* Ta4Ba3KO12 (space group Im-3m, cubic): r2SCAN, from the optical spectrum plasma energy of the free electrons 4.34 eV
* Bi2Y6O6Te (space group I4/mmm, tetragonal): r2SCAN, from the optical spectrum plasma energy of the free electrons 3.94 eV
* Nb2N3 (space group Pnma, orthorhombic): r2SCAN, from the optical spectrum plasma energy of the free electrons 2.62 eV
* Cu24MgAl7S32 (space group P-43m), wavelength: 555, thickness: 200: r2SCAN, from the optical spectrum plasma energy of the free electrons 2.77 eV